Computed values

C<sub>14</sub>H<sub>10</sub>BrMnN<sub>2</sub>O<sub>3</sub>S (P-1, No. 2) by r2SCAN+rVV10 -> mean Br Bader volume 39.5 Å3
Ti6GaSn2 (P-62m) by DFT (r2SCAN) -> mean Ti Bader volume 13.4 Å3, mean Ga Bader volume 23.8 Å3, mean Sn Bader volume 29.8 Å3
CdMnSnCl<sub>6</sub> (P-31c, No. 163) by r2SCAN+U+rVV10 -> mean Cd Bader volume 15.7 Å3, mean Mn Bader volume 11.2 Å3, mean Sn Bader volume 22.5 Å3, mean Cl Bader volume 30.0 Å3
Cd(BF<sub>4</sub>)F (C2/c, No. 15) by DFT (r2SCAN) -> mean Cd Bader volume 15.1 Å3, mean B Bader volume 1.0 Å3, mean F Bader volume 16.3 Å3
Rb<sub>3</sub>Ce<sub>2</sub>ScS<sub>6</sub> (C2/m, No. 12) by r2SCAN+rVV10 -> mean Rb Bader volume 27.6 Å3, mean Ce Bader volume 20.5 Å3, mean Sc Bader volume 10.7 Å3, mean S Bader volume 33.0 Å3
K3Ag3Ta2S8 (C2/c) by r2SCAN+rVV10 -> mean K Bader volume 22.1 Å3, mean Ag Bader volume 22.6 Å3, mean Ta Bader volume 13.8 Å3, mean S Bader volume 32.8 Å3
Sc<sub>8</sub>NiIn<sub>3</sub> (P6<sub>3</sub>mc, No. 186) by DFT (r2SCAN) -> mean Sc Bader volume 14.0 Å3, mean Ni Bader volume 33.6 Å3, mean In Bader volume 39.8 Å3
Ba<sub>3</sub>In<sub>2</sub>Sn<sub>4</sub> (C2/m, No. 12) by DFT (r2SCAN) -> mean Ba Bader volume 30.4 Å3, mean In Bader volume 29.4 Å3, mean Sn Bader volume 40.3 Å3
Y<sub>4</sub>Rh<sub>4</sub>Ge<sub>3</sub> (C2/c, No. 15) by DFT (r2SCAN) -> mean Y Bader volume 15.4 Å3, mean Rh Bader volume 22.7 Å3, mean Ge Bader volume 19.9 Å3
PtCuZnGa (F-43m, No. 216) by DFT (r2SCAN) -> mean Pt Bader volume 20.1 Å3, mean Cu Bader volume 11.9 Å3, mean Zn Bader volume 10.9 Å3, mean Ga Bader volume 11.9 Å3
CuMg<sub>2</sub>GaS<sub>4</sub> (I-42m, No. 121) by DFT (r2SCAN) -> mean Cu Bader volume 14.8 Å3, mean Mg Bader volume 6.2 Å3, mean Ga Bader volume 12.6 Å3, mean S Bader volume 31.2 Å3
Sc2Rh3Zn2 (C2/m) by DFT (r2SCAN) -> mean Sc Bader volume 10.1 Å3, mean Rh Bader volume 20.5 Å3, mean Zn Bader volume 13.8 Å3
Ba2Ag3ZnSn4 (P-4m2) by DFT (r2SCAN) -> mean Ba Bader volume 27.9 Å3, mean Ag Bader volume 24.5 Å3, mean Zn Bader volume 19.8 Å3, mean Sn Bader volume 29.0 Å3
Mg<sub>2</sub>Ag<sub>3</sub>Ga (Cmmm, No. 65) by DFT (r2SCAN) -> mean Mg Bader volume 6.1 Å3, mean Ag Bader volume 24.6 Å3, mean Ga Bader volume 18.4 Å3
Cs<sub>2</sub>H<sub>2</sub>Po (C2/c, No. 15) by r2SCAN+rVV10 -> mean Cs Bader volume 44.0 Å3, mean H Bader volume 11.7 Å3, mean Po Bader volume 70.0 Å3
β-BaZrF<sub>6</sub> by DFT (r2SCAN) -> mean Ba Bader volume 23.5 Å3, mean Zr Bader volume 9.3 Å3, mean F Bader volume 14.3 Å3